Computed values

| Formula | System | Method | Remark | Defect-induced band shift relative to the Fermi level in cation plane 1 [eV] | Defect-induced band shift relative to the Fermi level in cation plane 2 [eV] | Defect-induced band shift relative to the Fermi level in cation plane 3 [eV] | Defect-induced band shift relative to the Fermi level in cation plane 4 [eV] | Defect-induced band shift relative to the Fermi level in cation plane 5 [eV] | Defect-induced band shift relative to the Fermi level in cation plane 6 [eV] |
|---|---|---|---|---|---|---|---|---|---|
| ferroelectric Pca2_1 Hf$_{0.5}$Zr$_{0.5}$O$_2$(001) film sandwiched between W(110) electrodes under short-circuit conditions | 8 cation planes thick, ordered alloy, bcc W strained to fit the film, abrupt single-domain model, polarization counted from cubic fluorite, polarized from bottom to top, with one added O atom between cation planes 1 and 2 from the bottom, one per 79 Å², neutral cell, planes counted from the interface that the polarization points away from | r2SCAN+rVV10 | not checked against measurements | 0.44 | 0.58 | 0.60 | 0.60 | 0.47 | 0.33 |